{"formula": "ZnVAsO6", "sg": "P-31c", "case": "electrons", "xc": "HSE06 with spin–orbit coupling", "maximum power factor per unit relaxation time (PF/τ) at 300 K [×10¹⁰ W/(m K² s)]": 8.0, "maximum power factor per unit relaxation time (PF/τ) at 600 K [×10¹⁰ W/(m K² s)]": 30, "maximum power factor per unit relaxation time (PF/τ) at 900 K [×10¹⁰ W/(m K² s)]": 44}
{"formula": "dolomite-type barium titanium borate", "case": "holes", "xc": "r²SCAN with spin–orbit coupling", "maximum power factor per unit relaxation time (PF/τ) at 300 K [×10¹⁰ W/(m K² s)]": 9.4, "maximum power factor per unit relaxation time (PF/τ) at 600 K [×10¹⁰ W/(m K² s)]": 20, "maximum power factor per unit relaxation time (PF/τ) at 900 K [×10¹⁰ W/(m K² s)]": 30}
{"formula": "Cu2ZnSiTe2Se2", "sg": "C2", "case": "holes", "xc": "HSE06 with spin–orbit coupling", "peak τ-scaled power factor σS²/τ at 300 K under the constraint abs(S) ≥ 100 μV K⁻¹ [×10¹⁰ W/(m K² s)]": 6.3, "peak τ-scaled power factor σS²/τ at 600 K under the constraint abs(S) ≥ 100 μV K⁻¹ [×10¹⁰ W/(m K² s)]": 28}
{"formula": "SrLaAlS4", "sg": "P2_1/m", "case": "holes", "xc": "r²SCAN with spin–orbit coupling", "maximum power factor per unit relaxation time (PF/τ) at 300 K [×10¹⁰ W/(m K² s)]": 11, "maximum power factor per unit relaxation time (PF/τ) at 600 K [×10¹⁰ W/(m K² s)]": 21, "maximum power factor per unit relaxation time (PF/τ) at 900 K [×10¹⁰ W/(m K² s)]": 29}
{"formula": "GaAl2P3", "sg": "Cc", "case": "electrons", "xc": "r²SCAN with spin–orbit coupling", "maximum power factor per unit relaxation time (PF/τ) at 300 K [×10¹⁰ W/(m K² s)]": 9.5, "maximum power factor per unit relaxation time (PF/τ) at 600 K [×10¹⁰ W/(m K² s)]": 28, "maximum power factor per unit relaxation time (PF/τ) at 900 K [×10¹⁰ W/(m K² s)]": 52}
{"formula": "Ag2Ga2Se3S", "sg": "C2", "case": "holes", "xc": "HSE06 with spin–orbit coupling", "peak τ-scaled power factor σS²/τ at 300 K under the constraint abs(S) ≥ 100 μV K⁻¹ [×10¹⁰ W/(m K² s)]": 6.9}
{"formula": "CdIn2SnAs4", "sg": "I-42m", "case": "holes", "xc": "r²SCAN with spin–orbit coupling", "remark": "The undoped crystal's own electrons and holes change the coefficient by 10 μV/K or more up to 10¹⁹ per cm³ at 300 K, up to 10¹⁹ at 600 K and up to 10²⁰ at 900 K, and the second set's often at heavier doping and lower temperature too. Those values, of which some even have their sign reversed, hang on the gap, and on giving electrons and holes the same relaxation time. r2SCAN usually makes a gap too narrow. HSE06 gives these bands a gap of 0.30 eV", "maximum power factor per unit relaxation time (PF/τ) at 300 K [×10¹⁰ W/(m K² s)]": 8.3, "maximum power factor per unit relaxation time (PF/τ) at 600 K [×10¹⁰ W/(m K² s)]": 29, "maximum power factor per unit relaxation time (PF/τ) at 900 K [×10¹⁰ W/(m K² s)]": 55}
{"formula": "TiNb2O7", "sg": "Cm", "case": "holes", "xc": "r²SCAN with spin–orbit coupling", "remark": "The holes are so heavy that they may hop rather than move in bands, which the calculation assumes", "maximum power factor per unit relaxation time (PF/τ) at 300 K [×10¹⁰ W/(m K² s)]": 8.4, "maximum power factor per unit relaxation time (PF/τ) at 600 K [×10¹⁰ W/(m K² s)]": 17, "maximum power factor per unit relaxation time (PF/τ) at 900 K [×10¹⁰ W/(m K² s)]": 23}
{"formula": "SrAg2O2", "sg": "I4_1/amd", "case": "holes", "xc": "r²SCAN with spin–orbit coupling", "maximum power factor per unit relaxation time (PF/τ) at 300 K [×10¹⁰ W/(m K² s)]": 8.7, "maximum power factor per unit relaxation time (PF/τ) at 600 K [×10¹⁰ W/(m K² s)]": 16, "maximum power factor per unit relaxation time (PF/τ) at 900 K [×10¹⁰ W/(m K² s)]": 19}
{"formula": "trigonal K3ErV2O8", "case": "holes", "xc": "HSE06", "maximum power factor per unit relaxation time (PF/τ) at 300 K [×10¹⁰ W/(m K² s)]": 25, "maximum power factor per unit relaxation time (PF/τ) at 600 K [×10¹⁰ W/(m K² s)]": 33, "maximum power factor per unit relaxation time (PF/τ) at 900 K [×10¹⁰ W/(m K² s)]": 35}
{"formula": "KSn2Cl5", "sg": "I4/mcm", "case": "holes", "xc": "HSE06 with spin–orbit coupling", "maximum power factor per unit relaxation time (PF/τ) at 300 K [×10¹⁰ W/(m K² s)]": 15, "maximum power factor per unit relaxation time (PF/τ) at 600 K [×10¹⁰ W/(m K² s)]": 21, "maximum power factor per unit relaxation time (PF/τ) at 900 K [×10¹⁰ W/(m K² s)]": 22}
{"formula": "Ca3SiN3F", "sg": "C2/c", "case": "electrons", "xc": "r²SCAN with spin–orbit coupling", "peak τ-scaled power factor σS²/τ at 300 K under the constraint abs(S) ≥ 100 μV K⁻¹ [×10¹⁰ W/(m K² s)]": 2.9, "peak τ-scaled power factor σS²/τ at 600 K under the constraint abs(S) ≥ 100 μV K⁻¹ [×10¹⁰ W/(m K² s)]": 7.7}